Formula, Symmetry, Case, Functional, Remark, Surface energy γ [J m-2]
(101) tetragonal Ta5Nb4Pt surface, "P4/mmm, no. 123", slab thickness = 9.6 Å, vdW-DF-cx, doubtful: it includes the strain energy of another functional's geometry, 3.09